rhombohedral Mg<sub>2</sub>SnGeO<sub>6</sub> in No. 146 by MACE-MPA-0 (machine-learned potential) → mean atomic volume 10.8 A^3/atom